When Si:Al (Fd-3m, [Al] = 2.3×10²⁰ cm⁻³, 0.463% of Si sites) (periodic dopants in charge state q = 0, undoped lattice parameters from r2SCAN, w/o SOC) is calculated with TASK on r²SCAN geometries (remark: not checked against measurements), the shift of the valence band edge on doping (aligned at the host's cores) is 0.053 eV, the spectral weight kept by the valence band edge is 95 %, the share of the valence band edge on Al is 1.4 %, the shift of the conduction band edge on doping (aligned at the host's cores) is 0.017 eV, the spectral weight kept by the conduction band edge is 99 % and the share of the conduction band edge on Al is 0.3 %.
We ran LAK on r²SCAN geometries on the F-43m InP host with sulfur incorporated at 1.56% of the phosphorus lattice positions (3.1×10²⁰ cm⁻³) (non-SOC calculation, ordered array of charge-neutral dopants, undoped r2SCAN+rVV10 cell parameters) (remark: not checked against measurements) and found that its shift of the valence band edge on doping (aligned at the host's cores) is -0.029 eV, its spectral weight kept by the valence band edge is 98 %, its share of the valence band edge on S is 0.4 %, its shift of the conduction band edge on doping (aligned at the host's cores) is -0.076 eV, its spectral weight kept by the conduction band edge is 95 % and its share of the conduction band edge on S is 1.6 %.
When C2/m β-Ga2O3 with 4.17% Tl-for-Ga substitution (1.6×10²¹ dopants per cm³) (uncharged dopants in a regular array, each next to 6 oxygen atoms, r2SCAN lattice as before doping, mirror-only site symmetry, SOC ignored) is calculated with HSE06 on r²SCAN geometries (remark: not checked against measurements), the shift of the valence band edge on doping (aligned at the host's cores) is 0.006 eV, the spectral weight kept by the valence band edge is 76 %, the share of the valence band edge on Tl is 3.5 %, the shift of the conduction band edge on doping (aligned at the host's cores) is -0.157 eV, the spectral weight kept by the conduction band edge is 96 % and the share of the conduction band edge on Tl is 9.9 %.
When tantalum-doped R3m InGaZnO4 with a dopant concentration of 3.1×10²¹ cm⁻³ (25% of the indium sites) (Ga/Zn layer-ordered crystal, periodic neutral dopants, pristine r2SCAN cell, no SOC) is calculated with HSE06 on r²SCAN geometries (remark: not checked against measurements), the shift of the valence band edge on doping (aligned at the host's cores) is 0.037 eV, the spectral weight kept by the valence band edge is 98 %, the share of the valence band edge on Ta is 0.1 %, the spin splitting of the valence band edge (minority minus majority) is -0.001 eV, the shift of the conduction band edge on doping (aligned at the host's cores) is -0.259 eV and the spectral weight kept by the conduction band edge is 77 %.
We ran HSE06 on r²SCAN geometries on SiGe (F-43m) with In on 3.12% of the Ge sites (7.3×10²⁰ cm⁻³) (ordered alloy, periodic array of neutral dopants, at the undoped r2SCAN lattice, no spin-orbit coupling) (remark: not checked against measurements) and found that its shift of the valence band edge on doping (aligned at the host's cores) is 0.178 eV, its spectral weight kept by the valence band edge is 91 %, its share of the valence band edge on In is 5.5 %, its shift of the conduction band edge on doping (aligned at the host's cores) is 0.051 eV, its spectral weight kept by the conduction band edge is 98 % and its share of the conduction band edge on In is 1.2 %.
When 2H-MoS2 (P63/mmc) with Ta on 2% of the Mo sites (3.7×10²⁰ cm⁻³) (bulk layered crystal, periodic array of neutral dopants, at the undoped r2SCAN+rVV10 lattice, no spin-orbit coupling) is calculated with TASK on r²SCAN+rVV10 geometries (remark: not checked against measurements), the shift of the valence band edge on doping (aligned at the host's cores) is 0.047 eV, the spectral weight kept by the valence band edge is 97 %, the share of the valence band edge on Ta is 1.6 %, the shift of the conduction band edge on doping (aligned at the host's cores) is 0.015 eV, the spectral weight kept by the conduction band edge is 98 % and the share of the conduction band edge on Ta is 0.2 %.
When Ti-substituted SnO2 (P42/mnm, Sn-site dopant fraction x = 6.25%, N_Ti = 1.7×10²¹ cm⁻³) (periodic dopants in charge state q = 0, undoped lattice parameters from r2SCAN, w/o SOC) is calculated with r²SCAN (remark: not checked against measurements), the shift of the valence band edge on doping (aligned at the host's cores) is 0.051 eV, the spectral weight kept by the valence band edge is 99 %, the share of the valence band edge on Ti is 0.0 %, the shift of the conduction band edge on doping (aligned at the host's cores) is 0.222 eV, the spectral weight kept by the conduction band edge is 92 % and the share of the conduction band edge on Ti is 1.4 %.
When lutetium-doped R3m InGaZnO4 with a dopant concentration of 3.1×10²¹ cm⁻³ (25% of the indium sites) (Ga/Zn layer-ordered crystal, periodic neutral dopants, pristine r2SCAN cell, no SOC) is calculated with TASK on r²SCAN geometries (remark: not checked against measurements), the shift of the valence band edge on doping (aligned at the host's cores) is -0.021 eV, the spectral weight kept by the valence band edge is 99 %, the share of the valence band edge on Lu is 0.1 %, the shift of the conduction band edge on doping (aligned at the host's cores) is 0.272 eV, the spectral weight kept by the conduction band edge is 95 % and the share of the conduction band edge on Lu is 2.3 %.
We ran r²SCAN on Ge:P (Fd-3m, [P] = 6.8×10²⁰ cm⁻³, 1.56% of Ge sites) (regularly spaced neutral dopants, constrained to the pristine r2SCAN cell, no SO coupling, CBM assigned to the L point) (remark: not checked against measurements) and found that its shift of the valence band edge on doping (aligned at the host's cores) is -0.067 eV, its spectral weight kept by the valence band edge is 98 %, its share of the valence band edge on P is 1.2 %, its shift of the conduction band edge on doping (aligned at the host's cores) is -0.093 eV, its spectral weight kept by the conduction band edge is 96 % and its share of the conduction band edge on P is 2.1 %.
We ran r²SCAN on Ge:Ga (Fd-3m, [Ga] = 2.0×10²⁰ cm⁻³, 0.463% of Ge sites) (regularly spaced neutral dopants, constrained to the pristine r2SCAN cell, no SO coupling, CBM assigned to the L point) (remark: not checked against measurements) and found that its shift of the valence band edge on doping (aligned at the host's cores) is 0.030 eV, its spectral weight kept by the valence band edge is 99 %, its share of the valence band edge on Ga is 0.8 %, its shift of the conduction band edge on doping (aligned at the host's cores) is 0.019 eV, its spectral weight kept by the conduction band edge is 99 % and its share of the conduction band edge on Ga is 0.3 %.
When tin-doped R3m InGaZnO4 with a dopant concentration of 3.1×10²¹ cm⁻³ (25% of the gallium sites) (Ga/Zn layer-ordered crystal, periodic neutral dopants, pristine r2SCAN cell, no SOC) is calculated with HSE06 on r²SCAN geometries (remark: not checked against measurements), the shift of the valence band edge on doping (aligned at the host's cores) is -0.096 eV, the spectral weight kept by the valence band edge is 95 %, the share of the valence band edge on Sn is 0.2 %, the shift of the conduction band edge on doping (aligned at the host's cores) is -0.656 eV, the spectral weight kept by the conduction band edge is 96 % and the share of the conduction band edge on Sn is 11 %.
When the F-43m SiGe host with lead incorporated at 3.12% of the germanium lattice positions (7.3×10²⁰ cm⁻³) (ordered alloy, neutral dopants in a periodic supercell, undoped r2SCAN lattice parameters, without SOC) is calculated with LAK on r²SCAN geometries (remark: not checked against measurements), the shift of the valence band edge on doping (aligned at the host's cores) is 0.054 eV, the spectral weight kept by the valence band edge is 97 %, the share of the valence band edge on Pb is 3.8 %, the shift of the conduction band edge on doping (aligned at the host's cores) is -0.001 eV, the spectral weight kept by the conduction band edge is 98 % and the share of the conduction band edge on Pb is 2.2 %.
When scandium-doped R3m InGaZnO4 with a dopant concentration of 3.1×10²¹ cm⁻³ (25% of the indium sites) (Ga/Zn layer-ordered crystal, periodic neutral dopants, pristine r2SCAN cell, no SOC) is calculated with r²SCAN (remark: not checked against measurements), the shift of the valence band edge on doping (aligned at the host's cores) is 0.002 eV, the spectral weight kept by the valence band edge is 99 %, the share of the valence band edge on Sc is 0.1 %, the shift of the conduction band edge on doping (aligned at the host's cores) is 0.289 eV, the spectral weight kept by the conduction band edge is 95 % and the share of the conduction band edge on Sc is 1.8 %.
We ran TASK on r²SCAN geometries on the F-43m SiGe host with tin incorporated at 3.7% of the germanium lattice positions (8.7×10²⁰ cm⁻³) (ordered alloy, neutral dopants in a periodic supercell, undoped r2SCAN lattice parameters, without SOC) (remark: not checked against measurements) and found that its shift of the valence band edge on doping (aligned at the host's cores) is 0.042 eV, its spectral weight kept by the valence band edge is 98 %, its share of the valence band edge on Sn is 4.3 %, its shift of the conduction band edge on doping (aligned at the host's cores) is 0.003 eV, its spectral weight kept by the conduction band edge is 99 % and its share of the conduction band edge on Sn is 2.0 %.
We ran LAK on r²SCAN geometries on antimony-doped R3m InGaZnO4 with a dopant concentration of 3.1×10²¹ cm⁻³ (25% of the indium sites) (Ga/Zn layer-ordered crystal, periodic neutral dopants, pristine r2SCAN cell, no SOC) (remark: not checked against measurements) and found that its shift of the valence band edge on doping (aligned at the host's cores) is -0.005 eV, its spectral weight kept by the valence band edge is 99 % and its share of the valence band edge on Sb is 0.1 %.
We ran r²SCAN on r²SCAN+rVV10 geometries on WS2 (2H polytype, P63/mmc) containing 7.7×10²⁰ Nb atoms per cm³ on 4.17% of its W lattice sites (bulk layered structure, periodically repeated neutral impurities, r2SCAN+rVV10 lattice of the pure host, spin-orbit coupling not included) (remark: not checked against measurements) and found that its shift of the valence band edge on doping (aligned at the host's cores) is 0.080 eV, its spectral weight kept by the valence band edge is 97 %, its share of the valence band edge on Nb is 3.7 %, its shift of the conduction band edge on doping (aligned at the host's cores) is 0.034 eV, its spectral weight kept by the conduction band edge is 97 % and its share of the conduction band edge on Nb is 0.9 %.
We ran HSE06 on r²SCAN+rVV10 geometries on hexagonal WS2 (2H, P63/mmc) with 6.25% Cl occupancy of the S site (2.3×10²¹ Cl atoms/cm³) (bulk layered structure, periodically repeated neutral impurities, r2SCAN+rVV10 lattice of the pure host, spin-orbit coupling not included) (remark: not checked against measurements) and found that its shift of the valence band edge on doping (aligned at the host's cores) is -0.083 eV, its spectral weight kept by the valence band edge is 96 %, its share of the valence band edge on Cl is 0.5 %, its shift of the conduction band edge on doping (aligned at the host's cores) is -0.321 eV, its spectral weight kept by the conduction band edge is 78 % and its share of the conduction band edge on Cl is 4.3 %.
When hexagonal WS2 (2H, P63/mmc) with 6.25% As occupancy of the S site (2.3×10²¹ As atoms/cm³) (bulk layered structure, periodically repeated neutral impurities, r2SCAN+rVV10 lattice of the pure host, spin-orbit coupling not included) is calculated with r²SCAN on r²SCAN+rVV10 geometries (remark: not checked against measurements), the shift of the valence band edge on doping (aligned at the host's cores) is 0.203 eV, the spectral weight kept by the valence band edge is 93 %, the share of the valence band edge on As is 6.0 %, the shift of the conduction band edge on doping (aligned at the host's cores) is 0.051 eV, the spectral weight kept by the conduction band edge is 94 % and the share of the conduction band edge on As is 0.8 %.
When hexagonal WS2 (2H, P63/mmc) with 6.25% P occupancy of the S site (2.3×10²¹ P atoms/cm³) (bulk layered structure, periodically repeated neutral impurities, r2SCAN+rVV10 lattice of the pure host, spin-orbit coupling not included) is calculated with TASK on r²SCAN+rVV10 geometries (remark: not checked against measurements), the shift of the valence band edge on doping (aligned at the host's cores) is 0.307 eV, the spectral weight kept by the valence band edge is 87 %, the share of the valence band edge on P is 10 %, the shift of the conduction band edge on doping (aligned at the host's cores) is 0.053 eV, the spectral weight kept by the conduction band edge is 92 % and the share of the conduction band edge on P is 0.6 %.
We ran TASK on r²SCAN geometries on P-4m2 Si3Ge with 7.5×10²⁰ Sn atoms/cm³ occupying 6.25% of the Ge positions (ordered alloy, neutral dopants in a periodic supercell, undoped r2SCAN lattice parameters, without SOC) (remark: not checked against measurements) and found that its shift of the valence band edge on doping (aligned at the host's cores) is 0.027 eV, its spectral weight kept by the valence band edge is 99 %, its share of the valence band edge on Sn is 3.4 %, its shift of the conduction band edge on doping (aligned at the host's cores) is -0.011 eV, its spectral weight kept by the conduction band edge is 99 % and its share of the conduction band edge on Sn is 3.1 %.
When cubic SiC (3C, F-43m) with 6.25% of the carbon atoms replaced by arsenic (3.0×10²¹ cm⁻³) (periodic dopants in charge state q = 0, undoped lattice parameters from r2SCAN, w/o SOC) is calculated with TASK on r²SCAN geometries (remark: not checked against measurements), the shift of the valence band edge on doping (aligned at the host's cores) is 0.153 eV, the spectral weight kept by the valence band edge is 84 %, the share of the valence band edge on As is 14 %, the shift of the conduction band edge on doping (aligned at the host's cores) is -0.255 eV, the spectral weight kept by the conduction band edge is 98 % and the share of the conduction band edge on As is 4.2 %.
When the F-43m InP host with sulfur incorporated at 3.7% of the phosphorus lattice positions (7.3×10²⁰ cm⁻³) (non-SOC calculation, ordered array of charge-neutral dopants, undoped r2SCAN+rVV10 cell parameters) is calculated with TASK on r²SCAN geometries (remark: not checked against measurements), the shift of the valence band edge on doping (aligned at the host's cores) is -0.069 eV, the spectral weight kept by the valence band edge is 97 %, the share of the valence band edge on S is 1.1 %, the shift of the conduction band edge on doping (aligned at the host's cores) is -0.181 eV, the spectral weight kept by the conduction band edge is 86 % and the share of the conduction band edge on S is 4.4 %.
When Nb-substituted SnO2 (P42/mnm, Sn-site dopant fraction x = 6.25%, N_Nb = 1.7×10²¹ cm⁻³) (periodic dopants in charge state q = 0, undoped lattice parameters from r2SCAN, w/o SOC) is calculated with TASK on r²SCAN geometries (remark: not checked against measurements; dopant states pin the Fermi level, so the carrier count is an estimate), the shift of the valence band edge on doping (aligned at the host's cores) is -0.003 eV, the spectral weight kept by the valence band edge is 100 %, the share of the valence band edge on Nb is 0.0 %, the spin splitting of the valence band edge (minority minus majority) is -0.011 eV, the shift of the conduction band edge on doping (aligned at the host's cores) is 0.219 eV and the spectral weight kept by the conduction band edge is 80 %.
When 1.3×10²¹ cm⁻³ Te-doped SiC (polytype 4H, P63mc, Si-site dopant fraction 2.78%) (dopants: neutral and periodic, site: quasi-cubic, neighbors: 4 C, lattice: undoped r2SCAN, site symmetry: m, SOC: off) is calculated with LAK on r²SCAN geometries (remark: not checked against measurements; another form is close in energy, and other methods may prefer it), the shift of the valence band edge on doping (aligned at the host's cores) is -0.049 eV, the spectral weight kept by the valence band edge is 97 % and the share of the valence band edge on Te is 0.9 %.